[optB88-vdW] hexagonal Ta2NbN3 (P-62m, hexagonal), (10-10) face, 13.5 Å thick film: work function = 4.63 eV
[PBE+D3(BJ)] monoclinic Ga3AsP2 (Cc, monoclinic) (remark: doubtful: it includes the strain energy of another functional's geometry): energy of formation = -0.36 eV/atom
[PET-MAD-S 1.6 (machine-learned potential)] CaCu5 (P6/mmm): energy of formation = -0.12 eV/atom
[DFT (PBE)] tetragonal ordered Hf2.5Zr0.5N4 (I-4, tetragonal): volume = 15.7 Å³/atom
[revPBE] IrRh2Co9 (P-62m): energy of formation = 0.04 eV/atom
[DFT (PBE)] LaYSc2O6 (Pmn21): computed band gap = 4.24 eV
[r2SCAN+D3(BJ)] orthorhombic ordered HgSe0.5Te0.5 (Pmc21, orthorhombic), (010) face, 7.7 Å thick film (remark: doubtful: it includes the strain energy of another functional's geometry): surface energy = 0.22 J/m2
[DFT (PBEsol)] nisbite (NiSb2), (010) face, 12.5 Å thick film: surface energy = 0.97 J/m2
[PBE0@PBE] BiSbSe2Te, free-standing 2D crystal: computed widest gap near the Fermi level = 1.960 eV, computed gap between filled and empty levels = 1.960 eV
[PW91] tetragonal WSi2 (I4/mmm), (001) surface, 11.7 Å film: density of states within about 0.2 eV of the Fermi level = 0.488 states/eV per atom
[DFT (LDA)] xenotime YPO4: computed widest gap near the Fermi level = 5.620 eV, computed gap between filled and empty levels = 5.620 eV; vs lab value: band gap 8.1 eV
[r2SCAN+rVV10] orthorhombic V2Cl (C222, orthorhombic), (001) face, 11.5 Å thick film: work function = 4.56 eV